Formula; Space group; Case; Method; Surface energy per unit area [J/m2]
tetragonal Hf2Al (321) surface; I4/mcm, No. 140; -; DFT (r2SCAN); 2.10
hexagonal Er3CuAu2Al3 (20-21) surface; P-62m, No. 189; -; DFT (r2SCAN); 1.44
cubic HfNi4Au (311) surface; F-43m, No. 216; without spin polarization; DFT (r2SCAN); 2.41
CsMo3Cl7; P-31c; (11-20) surface; r2SCAN+rVV10; 0.22